Calculated properties

HSE06 predicts that Al₃₅SbB₁₂N₄₈ (P1) has a theoretical band gap Eg of 3.13 eV. r²SCAN+rVV10 predicts that the (101̄) surface of CsNb₃O₆ (Cm) (remark: may be polar) has a γ_surf of 0.77 J/m². r2SCAN gives NaGaSiO4 (P63) a magnetization M of 0.00 μB per atom. r2SCAN gives the (321) surface of TaPd12 (Im-3) a γ_surf of 1.71 J/m². r2SCAN predicts that the (102) surface of Ir₂ZnGe₂ (P4̄c2) (remark: may be polar) has a γ_surf of 1.45 J/m². r²SCAN+rVV10 gives MgInAlTe4 (I-4) a formation energy of -0.65 eV per atom. r2SCAN predicts that the (111) surface of Hf₄Ru₇As₆ (Im3̄m) has a γ_surf of 1.59 J/m². r2SCAN gives YTa(BF4)2F6 (P422) a V/N of 17.1 Å3/atom. r2SCAN gives NaB4P5 (P-4m2) a V/N of 13.6 Å3/atom. r2SCAN gives Fe₂Au (I4/mmm) a density ρ of 12.38 g/cm^3, an E_hull (compound itself excluded from the hull) of 14 meV per atom, an atomization energy per atom of 4.24 eV per atom and a DOS(EF) of 0.42 per eV per atom. r2SCAN predicts that the (112) surface of Ti₃Ge (Cmcm) has a γ_surf of 1.96 J/m². r²SCAN, against HSE06's band edges predicts that interstitial H in PrErO3 (Pnma) (remark: 4f levels left out) has a donor depth below Ec of 2.57 eV, an acceptor energy level EA measured from the top of the valence band of 3.72 eV, a depth of the deepest CTL from the closest band edge of 2.57 eV and a formation energy of interstitial H⁺ with the Fermi level at the valence band maximum (H₂ gas reference) of -1.88 eV.